Simulation summary

1. SrYBS4 (P21/m, #11): r²SCAN mean Bader charge (Sr) 1.58 e, mean Bader charge (Y) 2.04 e, mean Bader charge (B) 1.62 e, mean Bader charge (S) -1.31 e
2. CoPt2Zn8 (Immm): r²SCAN mean Bader charge (Co) -0.11 e, mean Bader charge (Pt) -1.15 e, mean Bader charge (Zn) 0.30 e
3. Sc5HfZr2 (Pbam, #55): r²SCAN mean Bader charge (Sc) 0.94 e, mean Bader charge (Hf) -1.76 e, mean Bader charge (Zr) -1.46 e
4. MgV3O9 (C2/c, #15): r²SCAN mean Bader charge (Mg) 1.78 e, mean Bader charge (V) 2.29 e, mean Bader charge (O) -0.96 e
5. Au3Zn4Ga (P4/mmm, #123): r²SCAN mean Bader charge (Au) -0.66 e, mean Bader charge (Zn) 0.45 e, mean Bader charge (Ga) 0.17 e
6. Sr4MnTi3O12 (Im-3m, #229): r²SCAN+U mean Bader charge (Sr) 1.63 e, mean Bader charge (Mn) 2.03 e, mean Bader charge (Ti) 2.37 e, mean Bader charge (O) -1.31 e
7. ScPt5Zn4 (P4/mmm, #123): r²SCAN mean Bader charge (Sc) 1.62 e, mean Bader charge (Pt) -0.85 e, mean Bader charge (Zn) 0.66 e
8. Mg2Rh3 (C2/m, #12): r²SCAN mean Bader charge (Mg) 1.54 e, mean Bader charge (Rh) -1.03 e
9. CrSbSe2 (R-3m, #166): r²SCAN mean Bader charge (Cr) 1.25 e, mean Bader charge (Sb) 0.38 e, mean Bader charge (Se) -0.82 e
10. C13H14BrNO2S2 (P-1, #2): r²SCAN+rVV10 mean Bader charge (C) 0.19 e, mean Bader charge (H) 0.07 e, mean Bader charge (O) -1.15 e, mean Bader charge (N) -1.30 e, mean Bader charge (S) 0.13 e, mean Bader charge (Br) -0.05 e
11. MoPd9Cu2 (P4/mmm, #123): r²SCAN mean Bader charge (Mo) 1.09 e, mean Bader charge (Pd) -0.18 e, mean Bader charge (Cu) 0.28 e
12. CsYbCl3 (Pm-3m): r²SCAN+rVV10 mean Bader charge (Cs) 0.88 e, mean Bader charge (Yb) 1.59 e, mean Bader charge (Cl) -0.82 e
13. Ba3AgZn (C2/m, #12): r²SCAN mean Bader charge (Ba) 0.80 e, mean Bader charge (Ag) -1.35 e, mean Bader charge (Zn) -1.04 e
14. K3Ir2O6 (R-3, #148): r²SCAN mean Bader charge (K) 0.86 e, mean Bader charge (Ir) 1.77 e, mean Bader charge (O) -1.02 e
15. YSc4S4 (C2/m): r²SCAN mean Bader charge (Y) 1.70 e, mean Bader charge (Sc) 1.33 e, mean Bader charge (S) -1.75 e
16. Ba4MnSb4 (P42/nmc): r²SCAN+rVV10 mean Bader charge (Ba) 1.31 e, mean Bader charge (Mn) 0.52 e, mean Bader charge (Sb) -1.44 e